an O vacancy with added H near the interface of SiO2 on 4H-SiC(11-20), 0.6 Å into the amorphous SiO2 from interface 1 / HSE (remark: one site in one model; the passivant doesn't stay bonded at the defect; not checked against measurements) / ΔE_pass (molecular H₂ reference, E_F at 4H-SiC midgap, negative if exothermic): 0.20 eV
amorphous InGaZnO4, nearest metal to an H on metal at an O vacancy holding one H (charge -1; with two electrons trapped on metals) / HSE06 ΔSCF on r2SCAN geometries (remark: not checked against measurements; a learned potential made the glass; without the cell's charged background, about 0.2 eV higher per unit of positive charge; most sites may ionize in a larger cell; some sites include a lasting rearrangement of the glass; most sites are probably less stable than at charge +1) / mean Ga 2p core-level binding-energy shift over 18 Ga sites (relative to the Ga mean in the defect-free film): -0.19 eV / Ga 2p XPS binding-energy shift from the element's average in the defect-free film (lowest of 18 sites occupied by Ga): -0.52 eV / Ga 2p binding energy minus its mean over Ga atoms in the defect-free film, highest of 18 sites where the atom in question is Ga: 0.20 eV / site-averaged gallium 2p core-electron binding energy shift (ΔCEBE) for the 11 sites bonded to 3 oxygen and 1 hydrogen atoms, relative to the gallium mean in the defect-free film: -0.11 eV / site-averaged gallium 2p core-electron binding energy shift (ΔCEBE) for the 6 sites bonded to 4 oxygen and 1 hydrogen atoms, relative to the gallium mean in the defect-free film: -0.30 eV / mean In 3d core-level binding-energy shift over 13 In sites (relative to the In mean in the defect-free film): -0.21 eV
PSG with a 1:8 P:Si atomic ratio (modeled as Si₃₂P₄O₇₄), reaction Si-O + NH3 → Si-NH2 + H-O of one molecule with one Si-O bond, at one 1.61 Å bond picked as typical, with the attacked Si bonded to 4 O, and the leaving O to 2 Si at an angle of 156° to the bond / r2SCAN+rVV10 (remark: the glass is a bond-switching model; rough, as the saddle's unstable mode wasn't resolved; the attacked bond doesn't fully break; a higher saddle may lie on the way) / zero-point energy (ZPE) contribution to the transition state energy, referenced to the isolated molecule and the empty glass: 0.05 eV
the gas-phase dissociation Hf(OEt)4⁻ → Hf(OEt)3 + OEt⁻ / ωB97M-V//ωB97X-D3(BJ) (remark: not checked against measurements; the ion is at best metastable) / energy of dissociation at 0 K: 2.79 eV
diamond cubic elemental silicon, Cᵢ-Nᵢ complex, charge 0, Cs symmetry / r²SCAN / ⟨d(N–Si)⟩ (defect N, 3 neighbors, 64-site cell, 1 k-point): 1.743 Å / ⟨d(C–Si)⟩ (defect C, 3 neighbors, 64-site cell, 1 k-point): 1.810 Å / total magnetic moment (spin contribution): 1 Bohr magnetons
4H-SiC (P63mc), Be on C's site, on the quasi-cubic site of C, net spin 2 μB at charge +2 and 3 μB at charge +1, in a metastable form at charge +2 / HSE06 + one-dimensional multiphonon theory (remark: it has rearranged away from the named sites; one charge is never the lowest (negative U); one vibration describes it poorly; such values missed their lab check badly, and real capture can be far faster) / direct MPE hole capture cross section at 300 K (initial charge +1): 9.1e-18 cm² / direct MPE hole capture cross section at 150 K (initial charge +1): 1.2e-18 cm² / direct MPE hole capture cross section at 450 K (initial charge +1): 3.2e-17 cm² / hole capture coefficient C_p at 300 K by direct multiphonon capture, initial charge state +1: 8.3e-11 cm³/s / apparent activation energy E_σ for hole capture at charge +1, from the cross-section near 300 K: 0.08 eV
hexagonal elemental ruthenium (P6₃/mmc), in shear on (10-10) along [0001], other stresses relaxed / r²SCAN / frequency of the softest non-translational phonon mode in a small supercell under 12.2% shear strain (negative values denote imaginary modes): 2.86 THz
aqueous cleavage of the Si-Cl bond of Si(OSiH3)2(OH)-Cl (a cluster model of SiO2 with leftover Cl) by acid hydrolysis with H3O⁺, 3 further explicit waters, etchant at 1 mol/L, associative path / PBE0-D3(BJ)/SMD//B3LYP-D4 (remark: this method missed its lab check; probably too high, as the hydronium must stay beside the bond) / reactant-complex free energy at 25 °C, referenced to the free reactants: 31.8 kJ mol⁻¹ / Gibbs energy of activation Δ‡G for TS1 measured from the isolated reactants (formation of the Si-O bond, 25 °C): 67.7 kJ mol⁻¹ / Gibbs free energy of the intermediate (adduct) relative to the separated reactants at 25 °C: 58.8 kJ mol⁻¹ / ΔG_TS2 (Si-Cl breaking + H transfer, T = 25 °C, relative to the free reactants): 69.5 kJ mol⁻¹ / G(product complex) − G(separated reactants) at 25 °C: 25.7 kJ mol⁻¹
amorphous In-Ga-Zn oxide (In:Ga:Zn = 2:2:1), O atom (bonded to 2 In and 1 Ga; 3.93 Å from the defect) at interstitial H (charge -1; as a hydroxyl; nearest metals Ga at 2.3 Å, In at 2.5 Å, In at 2.7 Å, In at 2.9 Å and Zn at 3.2 Å) / r²SCAN (remark: such values missed their lab check; a learned potential made the glass; metals trap two of the electrons, and in HSE06 such forms are almost never as stable as charge +1) / ¹⁷O quadrupolar coupling constant C_Q: 4.59 MHz / quadrupolar asymmetry parameter η_Q: 0.52
reaction Ti(CH3CH(CH2)CH3)(N(CH3)2)2Cl* + H* → Ti(N(CH3)2)2Cl* + CH3CH(CH3)CH3* on Al-terminated Al3Ti(110) / harmonic transition-state theory on rev-vdW-DF2 (remark: this method missed its lab check on barriers) / log10 k_fwd (s⁻¹ per site, unit coverages) at 200 °C: 9.0 / log10 k_fwd (s⁻¹ per site, unit coverages) at 300 °C: 9.8 / log10 k_fwd (s⁻¹ per site, unit coverages) at 400 °C: 10.3 / 300 °C reverse rate constant per site at unit coverages, log10(k/s⁻¹): -1.3
Ca–Re pair (neutral atoms, isolated), lowest electronic state found, spin-unrestricted / scalar-relativistic r2SCAN / expectation value of S² at a separation of 2.2 Å: 3.98 / expectation value of S² at a separation of 2.4 Å: 4.16
Mo(PF₂)(PF₃)/Mo(110) adsorption system / RPBE//rev-vdW-DF2 (remark: the same calculation in rev-vdW-DF2 missed its lab check; some starts fell apart, so it may be short-lived) / E_f (vs. Mo(s), HF(g), PH₃(g), H₂(g)): -3.06 eV